First-principles data

When hafnium zirconate (HfZrO4) (space group P-4m2, no. 115) (+0.8% biaxial strain parallel to (001)) is calculated with r²SCAN, the energy relative to the unstrained cell is 2.473 meV/atom and the mean in-plane stress, positive in tension is 4.666 GPa.

When BaTiTe3 (space group P63/mmc) is calculated with WC, the calculated band gap is 0.00 eV.

We ran GGA-PBE on TaSi7C8 (space group R3m, no. 160) (+2.4% strain along [0001], no Poisson relaxation) and found that its energy relative to the unstrained cell is 9.284 meV/atom and its uniaxial stress, positive in tension is 11.17 GPa.

We ran LDA (VWN) on a sheet of MoSTe and found that its electron effective mass is 0.67 m_e.

When unstrained AlF3 (R-3c) is measured, a = 4.93 Å and the density is 3.2 g/cm³. When α-aluminium trifluoride (space group R-3c, no. 167) (+1% biaxial strain parallel to (0001)) is calculated with GGA-PBEsol, the lattice constant a is 5.029 Å, the lattice constant c is 12.49 Å, the density is 3.058 g/cm³, the mean distance to the nearest neighbour is 1.811 Å, the shortest distance from Al to its first shell of neighbours is 1.811 Å and the longest distance from Al to its first shell of neighbours is 1.811 Å.

We ran GGA-PBE on ω-elemental tantalum (space group P6/mmm, no. 191) (remark: doubtful: the average over energy may be far from the value at the Fermi level itself, and can even change the other way) and found that its density of states within about 0.2 eV of the Fermi level is 1.091 states/eV per atom.

When ZrV6Pb2O18 (space group P1) is calculated with PBE+U, the lattice constant a is 6.880 Å, the lattice constant b is 6.884 Å and the lattice constant c is 7.087 Å.

We ran GGA-PBE on Zn2STe (space group P3m1, no. 156) (shear strain of +2.25% between the [1-100] and [11-20] directions) and found that its hole mass (harmonic mean over directions) is 0.220 m_e, its energy relative to the unstrained cell is 0.997 meV/atom and its shear stress is 0.578 GPa.

When Ta3Mo4 (space group C2/m) is calculated with SCAN (remark: doubtful: it includes the strain energy of another functional's geometry), the formation energy is -0.18 eV/atom.

When CdSiS2 (space group P-6m2, no. 187) is calculated with GGA-PBEsol, the calculated band gap is 0.00 eV.

We ran SevenNet-0 (machine-learned potential) on ZrCo6Ge3Si3 (space group P-6m2) (remark: without LO-TO splitting) and found that its highest zone-center phonon is 462 cm-1.

We ran LDA on WMoO6 (space group Pm, no. 6) and found that its volume is 11.8 Å³/atom.